spinel MnGa<sub>2</sub>O<sub>4</sub> / r2SCAN+U / compression modulus: 185 GPa
triclinic LaPd<sub>6</sub>Sb<sub>3</sub> in P1 / r2SCAN meta-GGA / average QTAIM charge of La: 1.63 e / average QTAIM charge of Pd: -0.39 e / average QTAIM charge of Sb: 0.25 e
tetragonal NpCu<sub>4</sub>Al<sub>8</sub> in I4/mmm / r2SCAN meta-GGA / minimum Cu–Cu interatomic distance: 2.54 angstrom / shortest Cu–Al bond length: 2.55 angstrom / minimum Al–Al interatomic distance: 2.67 angstrom / shortest Np–Al bond length: 3.05 angstrom
Mg3Ni2PdIn3 in P-62m / r2SCAN meta-GGA / per-atom electron population of the occupied Ni(3d) states: 9.0 / DOS-weighted average of E − E<sub>F</sub> over occupied Ni 3d states: -1.49 eV / per-atom electron population of the occupied Pd(4d) states: 9.6 / DOS-weighted average of E − E<sub>F</sub> over occupied Pd 4d states: -3.51 eV / per-atom electron population of the occupied In(5s) states: 1.4 / DOS-weighted average of E − E<sub>F</sub> over occupied In 5s states: -5.92 eV
monoclinic CsAsSe<sub>2</sub> in P2<sub>1</sub>/c / r2SCAN+rVV10 / per-atom electron population of the occupied Cs(5p) states: 6.0 / centroid of the occupied Cs 5p PDOS (E<sub>VBM</sub> = 0): -7.98 eV / per-atom electron population of the occupied As(4s) states: 1.8 / centroid of the occupied As 4s PDOS (E<sub>VBM</sub> = 0): -10.48 eV / per-atom electron population of the occupied As(4p) states: 2.9 / per-atom electron population of the occupied Se(4p) states: 4.6
tetragonal ScTi<sub>4</sub>Fe<sub>5</sub> in P4/mmm / r2SCAN meta-GGA / interband ε<sub>2</sub> at 3 eV: 31 / interband ε<sub>2</sub> at 5 eV: 11
trigonal BaScOsO<sub>6</sub> in P312 / r2SCAN meta-GGA / interband ε<sub>2</sub> at 0.5 eV: 3.8 / interband ε<sub>2</sub> at 0.75 eV: 0.48 / interband ε<sub>2</sub> at 1 eV: 0.00 / interband ε<sub>2</sub> at 1.25 eV: 0.00 / interband ε<sub>2</sub> at 1.5 eV: 0.00 / interband ε<sub>2</sub> at 2 eV: 0.18
rhombohedral Sc<sub>4</sub>AgZn<sub>2</sub>Ga in R-3m / r2SCAN meta-GGA / abs. cross section per particle volume (small sphere in water, 400–700 nm): 17 μm²/μm³ / abs. cross section per particle volume (small sphere in water, 700–1350 nm): 7.6 μm²/μm³
orthorhombic FePd<sub>3</sub>O<sub>6</sub> in Cmmm / r2SCAN+U / energy separation to the next valence band of the same spin: 0.00 eV
Na3CoCl6 in P-1 / r2SCAN+U / energy above the convex hull: 69 meV atom⁻¹ / ρ: 2.34 g/cc
monoclinic C<sub>2</sub>H<sub>12</sub>F<sub>6</sub>N<sub>2</sub>Si in C2/c / r2SCAN with spin–orbit coupling / spin splitting ΔE<sub>VB</sub>: 0.00 meV / spin-splitting coefficient α<sub>VB</sub>: 0.00 eV Å / SOC-induced conduction-band spin splitting: 0.00 meV / spin-splitting parameter α of the conduction band: 0.00 eV Å
Na2CuMnS4 in C2 / HSE06 hybrid DFT / theoretical energy band gap: 0.16 eV
tetragonal MnNi<sub>2</sub>Cu in P4/mmm / r2SCAN meta-GGA / abs. cross section per particle volume (small sphere in water, 400–700 nm): 16 μm²/μm³ / abs. cross section per particle volume (small sphere in water, 700–1350 nm): 5.8 μm²/μm³
orthorhombic Hf<sub>2</sub>ZrSnN in Cmcm / r2SCAN meta-GGA / theoretical energy band gap: 0.00 eV
monoclinic PtAu<sub>2</sub>Sn<sub>8</sub> in C2/m / r2SCAN meta-GGA / per-atom electron population of the occupied Sn(5p) states: 2.5 / DOS-weighted average of E − E<sub>F</sub> over occupied Sn 5p states: -3.11 eV
tetragonal Mg<sub>5</sub>RhAu<sub>2</sub>In<sub>2</sub> in P4/mbm / r2SCAN meta-GGA / shortest Mg–Rh bond length: 2.67 angstrom / shortest Mg–Au bond length: 2.71 angstrom / shortest Au–In bond length: 2.91 angstrom
YPtSn4 in Cmcm / r2SCAN meta-GGA / reflectance (λ = 450 nm): 63 % / reflectance (λ = 550 nm): 63 % / reflectance (λ = 633 nm): 65 % / reflectance (λ = 650 nm): 65 %
Zr5GaSn3 in P63/mcm / r2SCAN meta-GGA / theoretical energy band gap: 0.00 eV
La9Al3N2 in P-3m1 / r2SCAN meta-GGA / C<sub>11</sub>: 91.9 GPa / C<sub>12</sub>: 28.0 GPa / C<sub>13</sub>: 26.4 GPa / C<sub>33</sub>: 90.8 GPa / C<sub>44</sub>: 30.7 GPa / C<sub>14</sub>: -0.8 GPa
tetragonal La<sub>2</sub>Ni<sub>4</sub>InAs<sub>3</sub> in P-4m2 / r2SCAN meta-GGA / CIELAB lightness L*: 73 / CIELAB a*: 1 / color parameter b*: 4 / CIELAB chroma C*: 4
tetragonal MnTi<sub>4</sub>N<sub>5</sub> in I4/mmm / r2SCAN meta-GGA / PDOS(E<sub>F</sub>) of manganese 3d orbitals per eV per atom of Mn: 0.43 / PDOS(E<sub>F</sub>) of titanium 3d orbitals per eV per atom of Ti: 0.63 / PDOS(E<sub>F</sub>) of nitrogen 2p orbitals per eV per atom of N: 0.11
orthorhombic Hf<sub>3</sub>ZnO in Cmcm / r2SCAN meta-GGA / reflectance (λ = 450 nm): 47 % / reflectance (λ = 550 nm): 47 % / reflectance (λ = 633 nm): 48 % / reflectance (λ = 650 nm): 49 %
tetragonal Ag<sub>15</sub>InGa<sub>4</sub> in P4/mmm / r2SCAN meta-GGA / interband ε<sub>2</sub> at 3 eV: 5.2 / interband ε<sub>2</sub> at 5 eV: 3.8
hexagonal Ga<sub>4</sub>TeSe<sub>3</sub> in P6<sub>3</sub>mc / r2SCAN+rVV10 shifted to the HSE06 gap / refractive index n (λ → ∞): 2.78 / ε<sub>∞</sub>: 7.72 / index of refraction at 589 nm: 3.01 / static electronic birefringence: 0.056 / 589 nm birefringence: 0.087 / direct absorption onset at α = 1 μm⁻¹: 1.60 eV